Relaxed structures from a DFT study of an O vacancy near the interface of HfO2 on GaAs(110)

They can include metastable forms and reference structures, such as a clean host or a free molecule. Learned potentials proposed many of the starting structures, and made any amorphous part.

A periodic cell (As48Ga48H4Hf39O77, charge -2), relaxed in r2SCAN:
216
Lattice="11.3358 0 0 0 12.0234 0 -0.0142 0.5917 27.5038" pbc="T T T"
Ga 8.218 2.282 0.086
As 1.273 0.115 0.275
As 6.907 4.384 0.272
Ga 2.867 2.052 0.425
As 1.366 4.041 0.435
Ga 8.712 10.377 0.487
Ga 8.527 6.157 0.631
As 7.366 8.314 0.643
Ga 2.669 10.156 0.555
As 1.295 8.085 0.704
Ga 2.647 6.042 0.786
Ga 5.887 0.185 2.203
As 9.846 2.182 2.183
As 4.345 10.24 2.344
Ga 0.059 0.238 2.377
As 4.343 2.12 2.404
Ga 5.701 4.181 2.411
Ga 0.017 4.082 2.456
As 4.352 6.212 2.488
Ga 5.737 8.239 2.501
As 9.991 6.137 2.556
As 9.998 10.256 2.551
Ga 11.291 8.202 2.699
As 7.132 0.17 4.349
Ga 8.57 2.161 4.309
As 1.488 0.213 4.385
Ga 2.976 2.162 4.439
As 1.518 4.152 4.404
As 7.128 4.152 4.416
Ga 2.926 10.239 4.39
Ga 2.909 6.188 4.489
Ga 8.531 6.154 4.513
As 1.518 8.21 4.548
As 7.157 8.196 4.489
Ga 8.554 10.221 4.517
As 9.995 2.181 6.336
Ga 0.092 0.187 6.412
Ga 5.755 0.173 6.384
Ga 0.102 4.173 6.408
As 4.32 10.204 6.413
As 4.338 2.17 6.466
Ga 5.748 4.173 6.455
As 4.336 6.184 6.486
As 10.011 6.179 6.464
Ga 0.092 8.194 6.545
Ga 5.741 8.2 6.485
As 10.014 10.198 6.491
Ga 8.599 2.184 8.379
As 1.526 4.191 8.397
As 7.179 4.183 8.44
Ga 2.916 10.206 8.445
As 1.49 12.2 8.416
As 7.202 12.184 8.359
Ga 2.919 2.168 8.476
Ga 2.952 6.189 8.531
Ga 8.604 6.186 8.479
As 1.516 8.181 8.533
As 7.183 8.192 8.466
Ga 8.626 10.182 8.528
As 10.048 2.195 10.354
Ga 0.13 4.195 10.397
As 4.333 10.201 10.429
Ga 5.786 12.194 10.354
As 4.353 2.161 10.459
Ga 5.756 4.162 10.46
As 4.375 6.195 10.542
As 9.993 6.177 10.491
Ga 5.769 8.226 10.477
As 10.046 10.171 10.544
Ga 0.107 12.196 10.456
Ga 0.12 8.159 10.575
As 7.337 12.22 12.242
As 1.598 4.16 12.343
Ga 8.707 2.24 12.407
Ga 8.425 6.217 12.417
Ga 2.885 10.23 12.446
As 1.48 12.199 12.448
Ga 2.973 2.091 12.517
As 7.142 4.141 12.472
As 7.116 8.279 12.504
Ga 3.016 6.145 12.647
As 1.551 8.126 12.587
Ga 8.693 10.194 12.639
Ga 5.827 12.122 14.079
Ga 0.016 4.379 14.176
As 10.366 2.108 14.265
As 9.73 6.181 14.439
Ga 11.212 8.171 14.43
Ga 5.684 4.166 14.494
Ga 5.67 8.278 14.529
As 4.212 10.29 14.454
As 4.327 2.069 14.593
As 10.132 10.297 14.671
As 4.335 6.2 14.751
Ga 0.747 12.07 14.924
H 9.306 2.252 15.356
O 1.192 5.101 15.396
O 7.037 11.775 15.448
H 6.614 8.486 15.757
O 6.956 4.126 15.945
O 0.378 8.009 16.36
Hf 4.002 12.11 16.612
Hf 8.263 5.619 16.721
O 10.925 0.768 16.809
Hf 1.494 6.263 16.842
O 8.603 7.916 17.198
O 5.681 1.186 17.328
O 8.895 3.824 17.35
Hf 10.153 9.136 17.259
Hf 7.045 11.585 17.329
O 6.472 6.31 17.426
Hf 6.842 2.86 17.598
O 3.185 7.508 17.621
O 5.235 10.553 17.595
O 2.644 10.864 17.616
Hf 10.259 2.366 17.747
O 2.831 4.911 17.718
O 8.807 10.645 17.801
O 8.391 1.339 17.906
O 5.034 3.787 17.856
O 0.14 5.497 18.025
Hf 4.571 5.95 17.993
Hf 1.135 12.283 17.985
O 1.075 2.457 18.174
Hf 3.148 2.991 18.357
Hf 3.664 9.355 18.421
O 8.664 5.981 18.736
O 11.248 10.484 18.65
Hf 7.373 7.589 18.908
O 10.605 7.965 19.031
O 5.227 7.765 19.225
O 10.752 1.033 19.316
O 7.125 11.786 19.517
Hf 9.212 11.772 19.508
Hf 10.493 5.967 19.628
O 7.082 3.269 19.654
O 10.394 3.53 19.725
O 2.077 9.126 19.835
O 1.9 0.701 19.948
O 7.624 9.262 19.926
O 4.309 2.134 20.013
O 2.219 3.743 20.047
O 4.843 5.238 19.985
O 4.186 10.369 20.178
Hf 0.073 9.232 20.319
Hf 0.688 2.405 20.448
Hf 6.24 10.485 20.689
O 7.187 6.818 20.814
Hf 8.718 3.419 20.918
Hf 5.471 3.463 20.946
O 8.796 1.289 21.004
O 0.616 6.36 21.049
O 10.007 10.659 21.054
Hf 3.438 0.588 21.207
O 9.341 5.323 21.222
Hf 5.202 6.817 21.232
O 3.222 7.078 21.425
Hf 2.223 5.156 21.541
O 9.996 8.064 21.658
Hf 3.051 9.169 21.685
O 5.355 12.103 21.653
O 5.219 8.833 21.879
O 0.116 1.286 22.106
O 0.867 3.7 22.137
O 7.164 4.346 22.12
O 4.054 4.275 22.25
O 1.072 8.943 22.202
O 7.478 10.866 22.39
O 2.99 11.054 22.537
O 2.856 1.859 22.571
Hf 8.124 6.28 22.559
O 5.887 2.324 22.712
Hf 9.149 9.6 22.71
Hf 9.607 0.907 22.835
O 9.289 3.017 22.851
Hf 0.165 7.262 23.02
O 5.812 6.516 23.172
O 7.693 8.281 23.317
O 1.745 5.909 23.37
Hf 6.212 12.288 23.421
O 9.952 6.076 23.6
Hf 0.898 2.418 23.752
O 10 11.155 23.782
Hf 5.754 8.662 23.896
O 3.483 8.829 23.924
Hf 4.182 3.041 23.954
Hf 7.552 3.195 23.985
O 7.872 1.157 24.057
O 10.206 8.614 24.166
O 5.478 10.61 24.306
O 4.534 0.959 24.501
O 7.768 5.342 24.469
Hf 3.362 11.379 24.522
O 10.659 1.461 24.624
O 1.673 12.453 24.643
O 2.384 3.219 24.838
O 3.967 5.046 24.777
O 0.144 4.242 24.904
O 5.881 3.545 25.014
Hf 5.778 5.699 25.17
O 0.852 7.292 25.152
Hf 9.771 5.108 25.348
Hf 1.997 5.263 25.268
O 0.934 9.887 25.308
Hf 11.26 11.686 25.371
O 5.653 7.637 25.557
Hf 2.524 8.545 25.645
O 8.783 3.388 25.769
Hf 10.714 8.585 26.052
O 3.393 10.32 26.288
O 3.092 6.778 26.402
O 9.735 6.786 26.557
O 9.999 10.443 26.594
H 3.904 2.631 26.773
H 6.454 8.859 26.947
As 7.059 0.706 27.499

A periodic cell (As48Ga48H4Hf39O77, charge -1, net moment 1 μB), relaxed in r2SCAN:
216
Lattice="11.3358 0 0 0 12.0234 0 -0.0142 0.5917 27.5038" pbc="T T T"
Ga 8.219 2.279 0.096
As 1.275 0.117 0.274
As 6.909 4.384 0.274
Ga 2.869 2.055 0.426
As 1.363 4.043 0.435
Ga 8.712 10.38 0.494
Ga 8.525 6.161 0.635
As 7.366 8.318 0.645
Ga 2.675 10.161 0.557
As 1.302 8.088 0.703
Ga 2.65 6.04 0.791
Ga 5.887 0.188 2.204
As 9.848 2.184 2.187
As 4.346 10.243 2.348
Ga 0.061 0.24 2.381
As 4.343 2.122 2.405
Ga 5.7 4.182 2.416
Ga 0.015 4.086 2.46
As 4.354 6.214 2.492
Ga 5.738 8.242 2.504
As 9.991 6.14 2.558
As 10.002 10.259 2.553
Ga 11.292 8.205 2.701
Ga 8.57 2.164 4.314
As 1.489 0.217 4.391
As 7.134 0.173 4.35
Ga 2.976 2.165 4.442
As 1.519 4.156 4.406
As 7.13 4.155 4.419
Ga 2.926 10.242 4.394
Ga 2.91 6.191 4.493
Ga 8.531 6.159 4.516
As 1.52 8.213 4.549
As 7.158 8.2 4.491
Ga 8.556 10.225 4.518
As 9.997 2.185 6.343
Ga 0.093 0.191 6.419
Ga 5.756 0.178 6.382
Ga 0.103 4.177 6.409
As 4.322 10.208 6.417
As 4.34 2.175 6.469
Ga 5.75 4.177 6.456
As 4.339 6.188 6.491
As 10.013 6.183 6.467
Ga 0.093 8.197 6.545
Ga 5.742 8.204 6.486
As 10.016 10.202 6.493
As 1.494 0.18 8.427
Ga 8.6 2.189 8.383
As 1.531 4.196 8.398
As 7.181 4.188 8.444
Ga 2.918 10.21 8.446
As 7.204 12.188 8.358
Ga 2.921 2.172 8.477
Ga 2.957 6.192 8.534
Ga 8.606 6.191 8.48
As 1.521 8.184 8.534
As 7.185 8.197 8.468
Ga 8.626 10.187 8.525
Ga 5.786 12.202 10.347
As 10.056 2.202 10.361
Ga 0.137 4.202 10.394
As 4.338 10.205 10.435
As 4.354 2.167 10.466
Ga 5.761 4.165 10.461
As 9.999 6.181 10.491
Ga 5.774 8.227 10.477
As 10.052 10.175 10.542
Ga 0.108 12.201 10.462
As 4.38 6.198 10.552
Ga 0.125 8.162 10.57
As 7.351 12.226 12.232
As 1.602 4.17 12.345
Ga 8.72 2.245 12.411
Ga 8.44 6.212 12.416
Ga 2.874 10.237 12.435
Ga 2.97 2.103 12.52
As 7.151 4.139 12.476
As 7.131 8.273 12.501
As 1.479 12.208 12.466
As 1.555 8.13 12.591
Ga 8.696 10.193 12.624
Ga 3.027 6.15 12.656
Ga 5.82 12.142 14.039
Ga 0.04 4.399 14.185
As 10.381 2.128 14.289
As 9.737 6.183 14.448
Ga 11.21 8.18 14.419
As 4.239 10.265 14.431
Ga 5.696 4.164 14.493
Ga 5.708 8.256 14.529
As 4.314 2.074 14.607
As 10.114 10.299 14.679
As 4.351 6.195 14.766
Ga 0.701 12.087 14.921
H 9.318 2.265 15.381
O 1.227 5.12 15.397
O 6.961 11.782 15.464
H 6.628 8.501 15.765
O 6.962 4.118 15.948
O 0.376 8.025 16.36
Hf 4.066 12.013 16.541
Hf 8.269 5.606 16.724
O 10.861 0.703 16.83
Hf 1.48 6.294 16.842
O 8.598 7.912 17.198
O 5.667 1.173 17.344
Hf 10.138 9.127 17.252
Hf 7.066 11.592 17.343
O 8.892 3.81 17.361
O 6.48 6.31 17.423
Hf 6.816 2.856 17.597
O 3.181 7.53 17.605
O 5.245 10.533 17.564
O 2.689 10.923 17.64
Hf 10.243 2.345 17.738
O 5.01 3.798 17.827
O 2.812 4.956 17.766
O 8.82 10.648 17.824
O 8.376 1.334 17.909
O 0.124 5.492 18.004
Hf 4.579 5.977 17.979
Hf 1.046 12.181 18
O 1.121 2.383 18.102
Hf 3.112 3.068 18.369
Hf 3.676 9.343 18.439
O 11.284 10.462 18.636
O 8.662 5.977 18.737
Hf 7.371 7.585 18.912
O 10.601 7.959 19.029
O 5.219 7.772 19.211
O 10.753 1.007 19.316
O 7.103 11.781 19.52
Hf 9.18 11.771 19.548
O 7.077 3.262 19.647
Hf 10.495 5.963 19.619
O 10.407 3.494 19.709
O 2.084 9.125 19.831
O 1.917 0.685 19.907
O 7.627 9.265 19.922
O 4.292 2.15 19.988
O 2.19 3.749 20.036
O 4.858 5.236 19.963
O 4.201 10.358 20.179
Hf 0.078 9.204 20.335
Hf 0.686 2.372 20.459
Hf 6.243 10.47 20.711
O 7.181 6.82 20.815
Hf 8.718 3.419 20.914
Hf 5.469 3.457 20.94
O 8.79 1.282 21.008
O 0.615 6.371 21.037
O 10.019 10.639 21.044
Hf 3.442 0.586 21.195
O 9.347 5.315 21.211
Hf 5.197 6.79 21.25
O 3.221 7.073 21.419
Hf 2.205 5.163 21.55
O 5.355 12.107 21.646
O 9.997 8.059 21.664
Hf 3.057 9.164 21.693
O 5.222 8.816 21.878
O 0.111 1.275 22.102
O 0.853 3.691 22.126
O 7.166 4.348 22.111
O 4.053 4.293 22.23
O 1.076 8.932 22.199
O 7.488 10.874 22.389
O 2.847 1.867 22.539
O 2.987 11.056 22.525
Hf 8.126 6.279 22.558
O 5.878 2.33 22.702
Hf 9.152 9.595 22.721
O 9.284 3.016 22.844
Hf 9.597 0.906 22.854
Hf 0.16 7.261 23.037
O 5.812 6.511 23.178
O 7.692 8.281 23.317
O 1.734 5.901 23.37
Hf 6.202 12.296 23.422
O 9.949 6.068 23.597
Hf 0.889 2.422 23.755
O 9.999 11.154 23.784
Hf 4.18 3.049 23.943
Hf 5.751 8.657 23.902
O 3.48 8.827 23.919
Hf 7.553 3.203 23.99
O 7.863 1.163 24.057
O 10.211 8.611 24.172
O 5.472 10.611 24.289
O 4.521 0.964 24.485
O 7.764 5.346 24.469
Hf 3.352 11.378 24.518
O 10.653 1.461 24.624
O 1.669 12.461 24.631
O 2.382 3.218 24.825
O 3.964 5.047 24.769
O 0.141 4.239 24.904
O 5.876 3.543 25.006
Hf 5.774 5.696 25.187
O 0.857 7.291 25.153
Hf 1.996 5.261 25.279
O 0.939 9.89 25.303
Hf 9.77 5.108 25.355
Hf 11.265 11.685 25.379
O 5.646 7.636 25.561
Hf 2.529 8.544 25.654
O 8.779 3.389 25.763
Hf 10.718 8.586 26.066
O 3.397 10.324 26.282
O 3.096 6.774 26.401
O 9.737 6.79 26.557
O 10.005 10.443 26.596
H 3.9 2.641 26.766
H 6.453 8.872 26.951
As 7.058 0.707 27.498

A periodic cell (As48Ga48H4Hf39O77, charge +2), relaxed in HSE06:
216
Lattice="11.3358 0 0 0 12.0234 0 -0.0142 0.5917 27.5038" pbc="T T T"
Ga 8.208 2.268 0.127
As 1.254 0.114 0.302
As 6.899 4.373 0.284
Ga 2.837 2.056 0.438
As 1.318 4.045 0.43
Ga 8.692 10.383 0.488
Ga 8.498 6.17 0.635
Ga 2.674 10.17 0.577
As 1.308 8.087 0.72
As 7.335 8.325 0.652
Ga 2.634 6.025 0.804
Ga 5.844 0.19 2.2
As 9.81 2.178 2.199
Ga 0.014 0.232 2.405
As 4.293 2.118 2.423
Ga 5.653 4.172 2.42
As 4.311 10.246 2.381
Ga 11.301 4.089 2.466
As 4.319 6.208 2.511
Ga 5.697 8.242 2.507
As 9.948 6.142 2.565
As 9.959 10.254 2.558
Ga 11.249 8.203 2.705
Ga 8.508 2.157 4.312
As 1.426 0.212 4.431
As 7.074 0.17 4.353
As 7.074 4.147 4.428
As 1.46 4.15 4.413
Ga 2.861 10.24 4.406
Ga 2.912 2.158 4.456
Ga 2.85 6.183 4.495
Ga 8.466 6.154 4.511
As 7.101 8.196 4.5
Ga 8.491 10.221 4.51
As 1.466 8.207 4.558
As 9.92 2.178 6.35
Ga 5.678 0.171 6.371
Ga 0.02 4.169 6.4
As 4.246 10.204 6.435
Ga 0.011 0.187 6.455
As 4.265 2.163 6.496
Ga 5.673 4.165 6.453
As 4.271 6.179 6.497
As 9.931 6.173 6.473
Ga 0.006 8.188 6.529
Ga 5.663 8.2 6.475
As 9.94 10.197 6.494
Ga 8.505 2.178 8.362
As 1.452 4.179 8.392
Ga 2.822 10.204 8.444
As 7.108 12.18 8.368
Ga 2.833 2.158 8.495
As 7.08 4.171 8.466
Ga 2.856 6.184 8.505
Ga 8.5 6.177 8.465
As 1.435 8.176 8.519
As 7.09 8.194 8.471
Ga 8.532 10.181 8.499
As 1.4 12.197 8.5
Ga 5.657 12.189 10.326
As 9.967 2.193 10.354
Ga 0.056 4.187 10.37
Ga 5.643 8.219 10.442
As 4.226 2.146 10.532
Ga 5.62 4.167 10.453
As 4.254 6.199 10.539
As 9.921 6.153 10.467
Ga 0.034 8.132 10.528
As 4.201 10.207 10.468
As 9.978 10.155 10.52
Ga 0.01 12.196 10.544
As 7.273 12.199 12.198
Ga 8.508 2.292 12.282
As 1.519 4.164 12.346
Ga 8.384 6.185 12.374
As 7.028 8.202 12.441
As 7.001 4.17 12.475
Ga 8.546 10.108 12.497
Ga 2.728 10.194 12.467
Ga 2.868 2.115 12.62
As 1.446 8.105 12.57
Ga 2.966 6.136 12.66
As 1.351 12.206 12.66
Ga 5.678 12.05 13.904
As 10.043 2.348 14.246
Ga 0.021 4.52 14.18
As 9.681 6.243 14.425
Ga 11.162 8.217 14.393
As 4.17 10.145 14.395
Ga 5.705 8.189 14.499
Ga 5.674 4.159 14.565
Ga 11.108 12.207 14.626
As 4.253 2.044 14.706
As 9.753 10.192 14.691
As 4.291 6.177 14.788
H 8.983 2.391 15.33
O 1.22 5.094 15.432
O 6.517 11.631 15.591
H 6.641 8.453 15.721
O 7.029 4.135 15.967
O 0.413 8.066 16.306
Hf 4.533 11.856 16.447
O 0.042 0.671 16.552
Hf 8.342 5.615 16.739
Hf 1.566 6.342 16.797
O 8.653 7.915 17.212
O 9.054 3.805 17.328
Hf 10.224 9.065 17.311
O 5.807 1.178 17.431
O 6.56 6.334 17.436
Hf 7.291 11.601 17.395
O 2.904 11.151 17.547
O 8.515 1.325 17.646
Hf 10.327 2.284 17.616
Hf 6.871 2.888 17.608
O 3.26 7.621 17.582
O 5.44 10.467 17.71
O 5.076 3.833 17.797
O 2.882 5.071 17.806
O 9.03 10.697 17.857
O 0.236 5.561 17.991
Hf 4.658 6.065 17.979
O 1.412 2.231 18.091
Hf 1.147 12.053 18.139
Hf 3.177 3.22 18.426
Hf 3.776 9.373 18.475
O 0.116 10.37 18.64
O 8.736 5.969 18.732
Hf 7.444 7.594 18.93
O 10.629 7.942 19.044
O 10.795 0.935 19.135
O 5.275 7.823 19.204
O 7.236 11.805 19.468
O 7.165 3.213 19.635
O 10.493 3.402 19.619
Hf 10.578 5.942 19.606
Hf 9.283 11.705 19.692
O 2.187 9.141 19.846
O 4.957 5.264 19.931
O 7.72 9.316 19.868
O 1.928 0.6 19.997
O 4.297 2.201 19.971
O 2.187 3.83 20.03
O 4.258 10.389 20.208
Hf 0.191 9.102 20.398
Hf 0.76 2.372 20.479
Hf 6.304 10.474 20.688
O 7.253 6.851 20.818
Hf 8.803 3.413 20.91
Hf 5.54 3.474 20.942
O 8.931 1.256 20.992
O 0.684 6.443 21.008
O 10.177 10.571 21.069
Hf 3.516 0.596 21.224
O 9.44 5.286 21.192
Hf 5.266 6.786 21.275
O 3.302 7.087 21.434
Hf 2.247 5.215 21.581
O 5.456 12.139 21.585
O 10.061 8.047 21.706
Hf 3.144 9.181 21.746
O 5.306 8.83 21.869
O 0.148 1.302 22.093
O 0.898 3.696 22.103
O 7.234 4.357 22.07
O 4.118 4.331 22.19
O 1.168 8.911 22.228
O 7.574 10.891 22.323
O 2.886 1.902 22.516
O 3.08 11.083 22.546
Hf 8.196 6.279 22.568
O 5.917 2.352 22.676
O 9.313 3.014 22.834
Hf 9.217 9.585 22.762
Hf 9.654 0.92 22.916
Hf 0.195 7.269 23.103
O 5.886 6.522 23.177
O 7.75 8.287 23.324
O 1.761 5.905 23.384
Hf 6.25 12.31 23.4
O 9.994 6.054 23.612
Hf 0.942 2.436 23.764
O 10.035 11.161 23.804
Hf 4.226 3.075 23.926
Hf 5.805 8.659 23.918
O 3.541 8.854 23.939
O 7.897 1.174 24.046
Hf 7.606 3.223 24.012
O 10.27 8.613 24.198
O 5.547 10.626 24.265
O 4.578 0.98 24.444
O 7.811 5.347 24.463
O 10.712 1.462 24.625
Hf 3.414 11.394 24.552
O 1.721 12.459 24.643
O 2.437 3.233 24.812
O 4.007 5.064 24.757
O 0.187 4.235 24.894
O 5.913 3.553 24.985
Hf 5.814 5.693 25.214
O 0.893 7.291 25.176
Hf 2.039 5.262 25.307
O 0.971 9.888 25.333
Hf 9.82 5.104 25.388
Hf -0.014 11.677 25.419
O 5.691 7.634 25.557
Hf 2.562 8.553 25.688
O 8.808 3.398 25.769
Hf 10.743 8.587 26.119
O 3.43 10.335 26.301
O 3.122 6.773 26.417
O 9.742 6.8 26.567
O 10.024 10.441 26.603
H 3.881 2.638 26.782
H 6.421 8.882 26.962
As 7.03 0.707 27.496

A periodic cell (As48Ga48H4Hf39O77, charge +1, net moment 1 μB), relaxed in HSE06:
216
Lattice="11.3358 0 0 0 12.0234 0 -0.0142 0.5917 27.5038" pbc="T T T"
Ga 8.217 2.269 0.114
As 1.25 0.107 0.299
As 6.903 4.37 0.283
Ga 2.83 2.052 0.434
As 1.313 4.041 0.421
Ga 8.697 10.376 0.474
Ga 8.505 6.166 0.624
As 7.336 8.32 0.649
Ga 2.667 10.16 0.57
As 1.299 8.08 0.713
Ga 2.629 6.021 0.793
Ga 5.844 0.19 2.197
As 9.81 2.179 2.196
Ga 0.013 0.232 2.401
As 4.292 2.12 2.419
Ga 5.654 4.174 2.413
As 4.308 10.246 2.375
Ga 11.303 4.09 2.46
As 4.316 6.209 2.502
Ga 5.696 8.243 2.503
As 9.948 6.143 2.562
As 9.956 10.253 2.552
Ga 11.25 8.203 2.7
Ga 8.506 2.161 4.308
As 1.423 0.217 4.428
As 7.069 0.175 4.354
As 1.458 4.156 4.41
As 7.07 4.152 4.425
Ga 2.861 10.245 4.406
Ga 2.912 2.163 4.452
Ga 2.849 6.189 4.489
Ga 8.464 6.159 4.507
As 7.096 8.2 4.5
Ga 8.488 10.226 4.505
As 1.463 8.212 4.555
As 9.916 2.186 6.345
Ga 5.676 0.179 6.378
Ga 0.017 4.178 6.398
As 4.241 10.214 6.438
Ga 0.009 0.195 6.454
As 4.26 2.172 6.493
Ga 5.67 4.174 6.452
As 4.266 6.188 6.492
As 9.926 6.183 6.47
Ga 0.004 8.198 6.529
Ga 5.659 8.21 6.479
As 9.934 10.206 6.492
Ga 8.5 2.189 8.36
As 1.442 4.192 8.391
As 7.101 12.192 8.376
As 1.392 0.186 8.498
Ga 2.828 2.171 8.494
As 7.075 4.184 8.463
Ga 2.849 6.197 8.503
Ga 8.495 6.192 8.465
As 1.427 8.19 8.52
As 7.083 8.209 8.477
Ga 2.818 10.218 8.454
Ga 8.528 10.195 8.503
As 9.954 2.21 10.349
Ga 5.655 12.199 10.347
Ga 0.042 4.206 10.371
As 4.22 2.16 10.523
Ga 5.613 4.181 10.453
As 4.248 6.214 10.53
As 9.909 6.177 10.467
Ga 0.027 8.153 10.536
Ga 5.634 8.239 10.456
As 4.189 10.224 10.48
As 9.966 10.173 10.525
Ga 0.001 12.214 10.546
As 7.239 12.21 12.234
Ga 8.479 2.294 12.27
As 1.506 4.181 12.338
Ga 8.362 6.214 12.374
As 6.994 4.193 12.47
As 7.002 8.232 12.466
Ga 8.532 10.131 12.508
Ga 2.729 10.218 12.5
Ga 2.87 2.14 12.618
As 1.446 8.124 12.569
As 1.346 12.231 12.649
Ga 2.958 6.152 12.65
Ga 5.63 12.117 13.957
As 10.012 2.341 14.22
Ga 11.322 4.502 14.164
As 9.669 6.247 14.412
Ga 11.173 8.203 14.409
As 4.136 10.228 14.442
Ga 5.644 8.252 14.522
Ga 5.664 4.176 14.567
Ga 11.11 12.22 14.619
As 4.248 2.088 14.684
As 9.772 10.192 14.684
As 4.27 6.202 14.773
H 8.961 2.393 15.309
O 1.156 5.047 15.447
O 6.462 11.712 15.62
H 6.595 8.481 15.744
O 7.024 4.136 15.97
O 0.412 8.03 16.309
O 0.076 0.697 16.515
Hf 4.422 11.95 16.602
Hf 8.336 5.617 16.731
Hf 1.584 6.28 16.806
O 8.66 7.908 17.205
O 9.076 3.816 17.307
Hf 10.233 9.068 17.308
O 6.547 6.317 17.438
Hf 7.258 11.615 17.392
O 5.836 1.203 17.497
O 2.824 10.95 17.53
Hf 10.39 2.323 17.63
Hf 6.926 2.88 17.623
O 3.253 7.532 17.633
O 8.539 1.323 17.678
O 2.91 4.945 17.718
O 5.107 3.806 17.848
O 5.403 10.513 17.757
O 9.005 10.679 17.833
Hf 4.655 5.978 18.005
O 1.217 2.353 18.128
O 0.276 5.558 18.052
Hf 1.207 12.119 18.095
Hf 3.215 3.069 18.374
Hf 3.752 9.328 18.478
O 0.11 10.414 18.641
O 8.741 5.967 18.726
Hf 7.441 7.584 18.923
O 10.638 7.96 19.044
O 10.813 0.94 19.131
O 5.289 7.796 19.221
O 7.252 11.803 19.481
O 7.183 3.229 19.65
O 10.47 3.433 19.637
Hf 10.573 5.961 19.626
Hf 9.305 11.716 19.638
O 1.974 0.668 19.947
O 2.18 9.116 19.851
O 7.709 9.296 19.869
O 4.347 2.167 20.003
O 2.259 3.772 20.016
O 4.949 5.256 19.967
O 4.242 10.37 20.214
Hf 0.761 2.4 20.435
Hf 0.188 9.146 20.379
Hf 6.301 10.475 20.665
O 7.267 6.836 20.818
Hf 8.811 3.408 20.919
O 8.942 1.259 20.981
Hf 5.549 3.466 20.951
O 0.694 6.407 21.025
O 10.161 10.595 21.064
Hf 3.524 0.594 21.225
O 9.437 5.29 21.206
Hf 5.28 6.806 21.264
O 3.31 7.079 21.437
Hf 2.278 5.181 21.553
O 5.452 12.12 21.599
O 10.075 8.05 21.68
Hf 3.143 9.173 21.743
O 5.309 8.834 21.879
O 0.176 1.295 22.067
O 0.921 3.694 22.087
O 7.245 4.342 22.095
O 4.126 4.294 22.216
O 1.163 8.916 22.221
O 7.561 10.865 22.329
O 2.907 1.878 22.548
O 3.077 11.074 22.547
Hf 8.196 6.266 22.573
O 5.941 2.332 22.689
Hf 9.221 9.58 22.742
O 9.336 3.002 22.842
Hf 9.683 0.91 22.881
Hf 0.213 7.251 23.069
O 5.897 6.515 23.174
O 7.762 8.276 23.326
O 1.791 5.894 23.367
Hf 6.272 12.288 23.4
O 10.003 6.057 23.61
Hf 0.969 2.419 23.736
O 10.046 11.152 23.791
Hf 4.243 3.052 23.941
Hf 5.822 8.654 23.916
O 3.546 8.853 23.942
O 7.924 1.153 24.037
Hf 7.619 3.2 24.007
O 10.277 8.604 24.175
O 5.559 10.613 24.285
O 4.601 0.961 24.46
O 7.827 5.33 24.47
Hf 3.432 11.38 24.547
O 10.738 1.452 24.602
O 1.736 12.44 24.65
O 2.445 3.222 24.813
O 4.023 5.048 24.77
O 0.201 4.23 24.877
O 5.934 3.54 24.995
Hf 5.831 5.683 25.202
O 0.899 7.28 25.157
Hf 2.048 5.255 25.283
O 0.97 9.876 25.33
Hf 9.837 5.093 25.377
Hf -0.01 11.671 25.402
O 5.702 7.623 25.554
Hf 2.561 8.544 25.677
O 8.827 3.386 25.777
Hf 10.743 8.579 26.089
O 3.427 10.324 26.304
O 3.12 6.769 26.413
O 9.746 6.791 26.56
O 10.02 10.432 26.59
H 3.882 2.627 26.786
H 6.42 8.872 26.96
As 7.036 0.706 27.496
